With PET-OMat-S (machine-learned potential), we obtain for Ni₄Hg₃Sn₃ (P2/m, #10) (ε_biax = -0.75% in the (001) plane) an E_strained − E_unstrained of 0.867 meV/atom and a mean in-plane stress (negative in compression) of -1.012 GPa. Calculations on ordered Zr₀.₅Ti₀.₅O₂ (Pmma, #51) (ε_biax = -1.5% in the (001) plane) with AM05 yield an E_strained − E_unstrained of 4.691 meV/atom and a mean in-plane stress (negative in compression) of -3.938 GPa.